Simulation summary

WAlO$_{4}$ [Cmmm, orthorhombic] (-0.75% biaxial strain in the (001) plane) was studied in DFT (r2SCAN), where its DOS near E$_{F}$ (about ±0.2 eV) equals 0.155 states/eV per atom, its strain energy per atom equals 1.859 meV atom⁻¹ and its ⟨σ$_{∥}$⟩ (tension positive) equals -4.089 GPa.

XeF$_{3}$ [P2$_{1}$/c, monoclinic] was studied in rVV10 (remark: doubtful), where its hole effective mass m$_{h}$* harmonically averaged over directions equals 5.580 m_e.

Within EAM (force field), MoNi$_{4}$ [R-3m, rhombohedral] (remark: without LO-TO splitting) is found to have a highest phonon wavenumber at q = 0 (without LO–TO splitting) of 289 cm⁻¹.

Within PET-OMAD-S (machine-learned potential), K$_{2}$ZrBr$_{5}$Cl [I4mm, tetragonal] is found to have a lowest optical-branch frequency at the BZ center (negative for an imaginary mode) of -34.41 cm⁻¹.